Calculated properties

| Compound | Case | Functional | Remark | ΔE_form (-2% biaxial strain, (001) plane, q = +1, EF at VBM) [meV] |
|---|---|---|---|---|
| beta-Ga2O3 | pair made of titanium on the gallium site and calcium on the gallium site, lowest-energy configuration for each charge state | HSE06 | the supercell may bias an open shell's anisotropy; it may have changed its form; not checked against measurements | 454 |